DFT results

We ran HSE06 hybrid DFT on KFeP (P4/nmm) and found that its calculated energy band gap is 0.00 eV.
We ran HSE06 hybrid DFT on trigonal La2H2ICl3 (P3m1) and found that its calculated energy band gap is 4.53 eV.